At the r²SCAN level, RbKCO₃ (No. 15) shows a rubidium 4p occupation number per atom of 6.0, a mean energy of the filled rubidium 4p states measured from the valence band edge of -9.57 eV, a potassium 3p occupation number per atom of 6.0, a mean energy of the filled potassium 3p states measured from the valence band edge of -12.42 eV, a carbon 2p occupation number per atom of 1.4 and a mean energy of the filled carbon 2p states measured from the valence band edge of -5.68 eV. According to r²SCAN, Sr2TaNbO6 (Fm-3m) has a tantalum 5d occupation number per atom of 2.8, an E_F-referenced center of mass of the occupied Ta 5d partial DOS of -6.28 eV, a niobium 4d occupation number per atom of 3.1, an E_F-referenced center of mass of the occupied Nb 4d partial DOS of -5.33 eV, an oxygen 2p occupation number per atom of 5.0 and an E_F-referenced center of mass of the occupied O 2p partial DOS of -6.50 eV. At the r²SCAN level, Zr₃CuAu₂Al₃ (No. 189) shows a zirconium 4d occupation number per atom of 3.1, an E_F-referenced center of mass of the occupied Zr 4d partial DOS of -2.39 eV, a copper 3d occupation number per atom of 9.6, an E_F-referenced center of mass of the occupied Cu 3d partial DOS of -4.27 eV, a gold 5d occupation number per atom of 9.4 and an E_F-referenced center of mass of the occupied Au 5d partial DOS of -5.88 eV. According to r2SCAN+rVV10, La4Bi2SeS (Imma) has a lanthanum 5d occupation number per atom of 2.0, a lanthanum 4f occupation number per atom of 0.2, an E_F-referenced center of mass of the occupied La 4f partial DOS of -1.98 eV, a bismuth 6s occupation number per atom of 1.5, an E_F-referenced center of mass of the occupied Bi 6s partial DOS of -10.73 eV and a bismuth 6p occupation number per atom of 3.6.